When B2 Cu1 Rh5 Sc2 (space group P4/mbm, tetragonal) is calculated with r²SCAN, the nearest neighbours (Rh–B) is 2.17 Å, the nearest neighbours (Sc–B) is 2.58 Å and the nearest neighbours (Rh–Cu) is 2.59 Å.
When Ru-99 Mossbauer data on Hg1 Ru2 Y3 (space group P4/mmm, tetragonal) is calculated with r²SCAN, the isomer shift against Ru metal (Ru) is -0.14 mm/s, the quadrupole coupling (Ru) is 0.18 mm/s, the field gradient Vzz (Ru) is 2.30 ×10²¹ V/m² and the field gradient's asymmetry (Ru) is 0.00.
When GaCrTiO6 (space group P42nm) is calculated with r2SCAN+U, the electrons per atom (filled shells, Ga 4s) is 0.5, the band centre from the valence band top (filled shells, Ga 4s) is -6.55 eV, the electrons per atom (filled shells, Ga 4p) is 0.7, the band centre from the valence band top (filled shells, Ga 4p) is -4.68 eV, the electrons per atom (filled shells, Cr 3d) is 3.9 and the band centre from the valence band top (filled shells, Cr 3d) is -4.00 eV.
When Hf1 Ru1 Te1 (space group F-43m, cubic) is calculated with r²SCAN, the electrons per atom (filled shells, Hf 5d) is 3.0, the band centre from the valence band top (filled shells, Hf 5d) is -2.21 eV, the electrons per atom (filled shells, Ru 4d) is 7.6, the band centre from the valence band top (filled shells, Ru 4d) is -2.02 eV, the electrons per atom (filled shells, Te 5s) is 1.6 and the band centre from the valence band top (filled shells, Te 5s) is -12.67 eV.
We ran r²SCAN on Hf2 Mn1 Zn6 (space group P-3m1, trigonal) and found that its resistivity times mean free path along worst axis is 25.4 ×10⁻¹⁶ Ω m².
When Ga1 Ni1 O4 Tl1 (space group Imma, orthorhombic) is calculated with r2SCAN+U, the electron mass (along c) is 0.20 m_e, the electron mass (along a) is 0.21 m_e and the electron mass (along b) is 0.23 m_e.
We ran r²SCAN on barium zinc divanadate (space group P2₁/c, monoclinic) and found that its volume is 14 Å³ per atom.
When Hg2 I6 Tl2 Zr1 (space group C2/m, monoclinic) is calculated with r2SCAN+rVV10, the energy above hull is 98 meV/atom, the cohesive energy is 2.58 eV/atom, the density is 6.28 g/cm³ and the formation energy with spin-orbit coupling is -0.624 eV/atom.
When Hf2 K1 O12 P3 (space group R-3c, rhombohedral) is calculated with r²SCAN, the energy of formation is -3.0 eV per atom.
We ran r2SCAN+rVV10 on CH₈BeF₄LiNO (space group P2₁/c, monoclinic) and found that its quadrupole coupling size (O) is 8.15 MHz, its highest NQR line (O) is 2.22 MHz, its field gradient Vzz (N) is 2.10 ×10²¹ V/m², its field gradient's asymmetry (N) is 0.18, its quadrupole coupling size (N) is 1.04 MHz and its highest NQR line (N) is 0.824 MHz.
We ran r2SCAN+rVV10 on K6H2I3Cl (space group C2/m) and found that its electrons per atom (filled shells, Cl 3p) is 5.8 and its band centre from the valence band top (filled shells, Cl 3p) is -2.55 eV.
We ran r2SCAN+rVV10 on Cu2HgSnTeSe3 (space group Cm) and found that its shear modulus is 20.4 GPa, its Young's modulus is 55.1 GPa, its Poisson ratio is 0.35, its density is 6.58 g/cm³, its hydrostatic bulk modulus is 59.9 GPa and its universal anisotropy index is 0.94.